Ni3Zn2Sn2 (space group C2/m) was studied in DFT-PBEsol, where its shortest distance between two atoms equals 2.414 Å.